When the gas-phase reaction NiCp2 + H2O → NiCp(OH) + CpH is calculated with ωB97M-V//PBE0-D3(BJ) (remark: not checked against measurements; unsure, as CCSD(T) disagrees; the barrier from the reactants' complex may be much higher), the single-step enthalpy barrier at 298 K from separated reactants is 104.8 kJ/mol, the G_TS − ΣG(separated reactants) at 298 K and 1 bar, one step is 143 kJ/mol, the G_TS − ΣG(separated reactants) at 500 K and 1 bar, one step is 170 kJ/mol and the G_TS − ΣG(separated reactants) at 700 K and 1 bar, one step is 197 kJ/mol.
When EtSH adsorbed on hydroxylated monoclinic HfO2(001), with 7.6 bridging OH per nm² (adsorbed as the whole molecule, 0.95 per square nanometre) is calculated with rev-vdW-DF2//r2SCAN+rVV10 (remark: not checked against measurements), the adsorption energy, negative when adsorption is favourable is -0.78 eV.
We ran r2SCAN-D4//ωB97X-D3(BJ) on the gas-phase dissociation GeF2Br2 → GeFBr2 + F (remark: not checked against measurements) and found that its bond strength (BDE, 0 K) is 4.96 eV.
When an O atom (neighbours Ga at 1.84 Å (which has 4 O), Ga at 1.87 Å (3 O), Zn at 2.03 Å (4 O); 3.14 Å from the defect) at an O vacancy holding one H (charge 0; as H on metal; the missing O was bonded to 2 Ga and 1 Zn; nearest metals Ga at 1.9 Å, Ga at 1.9 Å, Zn at 2.0 Å, Ga at 3.6 Å and Ga at 3.6 Å) in amorphous Ga-Zn oxide (Ga:Zn = 1:1) is calculated with HSE06 on r2SCAN geometries (remark: not checked against measurements; a learned potential made the glass; it may ionize in a larger cell; this form is never the stable one in HSE06), the A_iso(¹⁷O) is -103 MHz, the ¹⁷O hyperfine tensor eigenvalue closest to zero is -89.0 MHz, the ¹⁷O hyperfine principal value (intermediate in magnitude) is -91.0 MHz and the ¹⁷O hyperfine coupling A_zz (largest-magnitude principal value) is -129 MHz.
When one impact of a neutral 4 eV Xe atom on bare Pt(111) surface (θ_i = 45° from the normal, impact parameters b_1 = 1.84 Å and b_2 = 1.91 Å (both top-layer Pt), T_s = 0 K, depth = 0 at the topmost host atom, negative above) is calculated with r2SCAN molecular dynamics (remark: one trajectory, not a mean), the E_kin,proj(t = 1.3 fs) is 4.06 eV, the E_kin,proj(t = 27.2 fs) is 4.09 eV, the E_kin,proj(t = 53.7 fs) is 4.11 eV, the E_kin,proj(t = 80.2 fs) is 4.01 eV, the E_kin,proj(t = 107.4 fs) is 3.61 eV and the E_kin,proj(t = 136.7 fs) is 2.52 eV.
When the reaction Ga* + ZrCl4(g) → [1 Zr in Ga's place, with 1 Cl adsorbed]* + GaCl3(g) at a top Ga atom (originally bonded to 3 O) on bare β-Ga2O3(010) (1.37 nm² cell) is calculated with RPBE//r2SCAN+rVV10 (remark: not checked against measurements; the surface is metastable, as it has a lower form), the reaction energy for the conversion step is -2.38 eV.
When CH3OH adsorbed on the W(110) surface is calculated with detailed balance with unit sticking on rev-vdW-DF2 (remark: this method missed its lab check on binding energies), the lg(k_des/s⁻¹) at T = 200 °C is 7.2, the lg(k_des/s⁻¹) at T = 300 °C is 8.7 and the lg(k_des/s⁻¹) at T = 400 °C is 9.7.
When a Zn atom (bonded to 4 O; 3.84 Å from the defect) at interstitial H (charge -1; as H on metal; nearest metals Zn at 1.6 Å, Zn at 1.7 Å, Zn at 2.2 Å, Zn at 2.8 Å and Zn at 3.2 Å) in a-GaZnO (Ga:Zn = 1:5) is calculated with r2SCAN (remark: not checked against measurements; a learned potential made the glass; usually not the lowest form at this charge; includes a lasting rearrangement of the glass; without the cell's charged background, about 0.2 eV higher per unit of positive charge; with the core hole its sign may differ), the initial-state chemical shift of the Zn 1s binding energy from its mean in the defect-free film is 0.36 eV and the defect-induced initial-state shift in the Zn 1s binding energy of the same atom is 0.10 eV.
When AlH adsorbed on Ru(0001) is calculated with RPBE//rev-vdW-DF2 (remark: the same calculation in rev-vdW-DF2 missed its lab check), the formation energy relative to Al(s) and H2(g) is -0.81 eV.
When the gas-phase reaction CH3N(CH3)CHCH2 → CH3N(CH2)CHCH2 + H is calculated with a collision-limit estimate on ωB97M-V//PBE0-D3(BJ) with Lindemann falloff (remark: not checked against measurements), the decadic logarithm of the maximum rate coefficient in s⁻¹ at 300 °C in 100 Pa of N2 is -17.5.
We ran HSE06 on B migration by the interstitial mechanism in zinc-blende AlAs (F-43m) (path: the lowest for long-range travel, charge +1) (remark: not checked against measurements) and found that its migration energy barrier is 0.41 eV.
When the gas-phase dissociative electron attachment e⁻ + TeH(tBu) → TeH + tBu⁻ is calculated with CCSD(T)//ωB97X-D3(BJ) (remark: not checked against measurements), the E_th (thermochemical, 0 K) is 2.05 eV.
When BCl3 on α-cristobalite SiO2 (101) with 4.9 F per square nanometre (adsorbed as the whole molecule, 0.61 per square nanometre) is calculated with rev-vdW-DF2//r2SCAN+rVV10 (remark: not checked against measurements), the adsorption energy, negative when adsorption is favourable is -0.28 eV.
We ran rev-vdW-DF2 on the Pd adatom on free-standing penta-PdS2 monolayer (remark: not checked against measurements) and found that its binding energy of the free neutral atom to the sheet (positive if bound) is 2.43 eV.
When the band of the bend of OH bonded to two Al and Hf (the 2nd highest in wavenumber of 3 such; one mode per cell) at the reacting site after the step O-H* + Hf(MeCp)2Me(OMe) → O-Hf(MeCp)2(OMe)* + CH4 on hydroxylated α-Al2O3(0001), with 15.3 bridging OH per nm² (1.4 nm² cell) is calculated with PBEsol (remark: not checked against measurements; the product may have lower forms), the IR intensity per cell from the dynamic dipole normal to the surface is 24 km/mol.
We ran PBEsol on antipolar orthorhombic (Pbca) Hf0.5Zr0.5O2 doped with 3.12 cat.% Mg, charge-compensated by oxygen vacancies on 1.56% of the O sites (epitaxially strained to the (111) plane of the polar phase at 0% biaxial strain, in its own lowest-energy orientation, single Zr16Hf15MgO63 SQS) (remark: not checked against measurements) and found that its ΔE vs. polar Pca21 film is -9.7 meV per formula unit.
When a Mg atom (bonded to 5 C, and to 2 Ni and Al of the surface) of intact adsorbed MgCp2 on clean (110) surface of NiAl (areal coverage of 1.08 per square nanometer) is calculated with RPBE ΔSCF on r2SCAN+rVV10 geometries (remark: its lab check passed, but had no case like this; partly dissociated, with a bond stretched by over 18%; its calibration, in a metal, may not carry over), the Mg 2p3/2 BE (vs. E_F, one-point calibration to experiment) is 50.37 eV.
When the gas-phase dissociative electron attachment e⁻ + SiO2 → SiO⁻ + O is calculated with B2GP-PLYP-D3(BJ)//ωB97X-D3(BJ) (remark: not checked against measurements), the E_th (thermochemical, 0 K) is 4.31 eV.
We ran LC-ωPBE-D3(BJ)/SMD//B3LYP-D4 with no outer waters on the aqueous conversion of [Cu(OH)3(H2O)] (square planar, singlet) to [Cu(OH)3(H2O)2] (square pyramidal, singlet) (water in the balanced reaction taken as liquid) (remark: not checked against measurements) and found that its ΔG° at 25 °C is 7.9 kJ/mol.
We ran ωB97M-V//ωB97X-D3(BJ) on F⁺ formation from XeF⁺ by Xe loss in the gas phase (remark: not checked against measurements) and found that its dissociation energy (T = 0 K) is 7.21 eV.
When a Zn atom (bonded to 4 O at 1.94 to 2.12 Å) in amorphous indium gallium zinc oxide with an atomic ratio of In:Ga:Zn = 1:1:4 (sample 3, generated by quenching, no defect introduced) is calculated with LAK on r2SCAN geometries (remark: such values missed their lab check; a learned potential made the glass), the nuclear quadrupole coupling constant C_Q of ⁶⁷Zn is -18.4 MHz.
When the reaction O-H* + Mo(NtBu)2(NMe2)2 → O-Mo(NtBu)(NHtBu)(NMe2)2* (Mo(NtBu)2(NMe2)2 = bis(tert-butylimido)bis(dimethylamido)molybdenum) on amorphous Ta2O5 with 4.7 OH/nm² (surface cell area 1.27 nm²) is calculated with HSE06-D3(BJ)//r2SCAN+rVV10 (remark: r2SCAN+rVV10 missed its lab check on barriers; a lower, reacted state exists; crowded by its periodic images; one patch of a glass that a learned potential made; the slab has a lower form), the activation barrier from the adsorbed state is 0.70 eV.
When the etch step (*Si)(*SiH)2SiH + MeOH(g) → (*Si)(*SiH)2Si(OCH3) + H2(g) (MeOH replacing H) on Si(110):H (1 H per top Si) (cell area 1.25 nm²) is calculated with HSE06-D3(BJ)//r2SCAN+rVV10 (remark: its k-points omit Γ, so the gap may be too wide), the theoretical E_gap (thin slab, incl. surface states, before reaction) is 2.51 eV, the position of the slab's highest filled level prior to reaction, with the vacuum level set to zero is -5.54 eV, the lowest unoccupied level of the slab relative to the vacuum level before reaction is -3.03 eV, the theoretical HOMO–LUMO gap of the thin slab at the transition state, including surface states is 2.48 eV, the theoretical band gap E_g of the thin slab after reaction (surface states included, any gas-phase product removed) is 2.52 eV and the highest occupied orbital energy ε_HOMO of the slab relative to E_vac (post-step, any volatile product removed) is -5.30 eV.
When N on O's site in amorphous In-Ga-Zn oxide (In:Ga:Zn = 3:2:1) (at an O site originally bonded to Ga at 1.87 Å, Zn at 2.04 Å, Zn at 2.09 Å, In at 2.10 Å) is calculated with HISS (remark: a learned potential made the glass; not checked against measurements, and a related check on crystals missed; a single hole may be bound too weakly; one site in one model), the (0/-) level's depth below the conduction band minimum is 1.59 eV and the (0/-) level relative to the valence band maximum is 1.87 eV.
When Cd on Sn's site in free-standing monolayer 1T-SnS2 is calculated with rev-vdW-DF2 (remark: the same atoms are lower as another defect; such values missed their lab check), the (2+/+) level relative to the valence band maximum is -0.53 eV, the (2+/+) level's depth below the conduction band minimum is 2.02 eV and the (+2/+1) charge transition level relative to the vacuum level is -7.48 eV.
When the gas-phase reaction CH2C(OH)CHCO → CH2C(CH)OH + CO is calculated with PBE0-D3(BJ) (remark: not checked against measurements; a species has a lower, rearranged form), the 298 K enthalpy of reaction is 306.6 kJ/mol and the ΔS_reaction (T = 298 K, P = 1 bar) is 165 J/(mol K).
When polar orthorhombic HfO2 with Ce substituting for 12.5% of the cations (zero stress, single Hf28Ce4O64 SQS, homogeneous polarization switching via Pbcm, O ions crossing the cation planes) is calculated with r2SCAN+rVV10, the mean anion–cation relative displacement is 0.739 angstrom and the average effective charge carried by an anion during switching is -2.05 e.
We ran rev-vdW-DF2 on SiHCl2 on Ni-terminated delta-Ni2Si(100) (axes b < a < c) and found that its d_min(Si–Ni), adsorbate Si to surface Ni is 2.21 angstrom, its d_min(H–Ni), adsorbate H to surface Ni is 1.60 angstrom, its d_min(Cl–Ni), adsorbate Cl to surface Ni is 2.32 angstrom, its d_max(Cl-Si) within the adsorbate is 2.21 angstrom and its intra-adsorbate Si–H bond length is 1.69 angstrom.
When an O atom (bonded to 3 Ga at 1.83 to 1.93 Å) in a-InGaO (In:Ga = 1:5) (sample 1, generated by quenching, no defect introduced) is calculated with LAK on r2SCAN geometries (remark: such values missed their lab check; a learned potential made the glass), the ¹⁷O NMR quadrupolar coupling parameter C_Q is 3.98 MHz.
When a Zn atom (neighbours O at 1.92, 1.96 and 2.00 Å; H at 1.69 Å; nearest metal Zn at 3.01 Å; 1.69 Å from the defect) at interstitial H (charge -1; as H on metal; nearest metals Zn at 1.7 Å, Zn at 1.8 Å, In at 2.2 Å, Zn at 3.3 Å and Zn at 3.3 Å) in a-InZnO (In:Zn = 1:1) is calculated with HSE06 on r2SCAN geometries (remark: such values missed their lab check; a learned potential made the glass; usually not the lowest form at this charge; includes a lasting rearrangement of the glass), the nuclear quadrupole coupling constant C_Q of ⁶⁷Zn is 8.8 MHz and the asymmetry parameter η of the electric field gradient tensor is 0.82.
We ran HSE06 on r2SCAN+rVV10 geometries on rock-salt GaN doped with 25 at.% Sc (cation basis) (fully relaxed, single Ga36Sc12N48 SQS) (remark: the same calculation in r2SCAN+rVV10 missed its lab check) and found that its energy relative to the wurtzite phase is 520.8 meV per formula unit.
We ran ωB97M-V//ωB97X-D3(BJ) on gaseous BaH (name: barium monohydride) (remark: not checked against measurements) and found that its vertical IP is 4.68 eV, its adiabatic ionisation potential (AIP) is 4.66 eV, its vertical electron affinity is 0.73 eV, its EA (adiabatic) is 0.77 eV and its vertical detachment energy (VDE) of the anion is 0.78 eV.